{"compound": "NiCo7Fe2", "space_group": "P3m1", "method": "r²SCAN", "average DOS within approximately ±0.2 eV of the Fermi level [states/eV per atom]": 0.740, "spin polarisation near the Fermi level [%]": -65.79, "highest spin moment of any atom [μB]": 2.793}